{"formula": "AgCuSn", "sg": "I4/mmm", "case": "Zn_Sn center, 25% Zn", "xc": "DFT-LDA", "electronic density of states near the Fermi level (within about 0.4 eV) [states/eV per atom]": 0.348}
{"formula": "RuBr3", "sg": "P6_3/mcm", "case": "Te_Br center, 1 in 18", "xc": "r2SCAN+rVV10", "electronic density of states near the Fermi level (within about 0.4 eV) [states/eV per atom]": 0.541}
{"formula": "Hf3WAl2C2", "sg": "P3m1", "xc": "r2SCAN meta-GGA", "electronic density of states near the Fermi level (within about 0.4 eV) [states/eV per atom]": 0.333}
{"formula": "Ge", "sg": "Ia-3", "case": "Ga_Ge center, 1 in 32", "xc": "optB86b-vdW", "electronic density of states near the Fermi level (within about 0.4 eV) [states/eV per atom]": 0.169}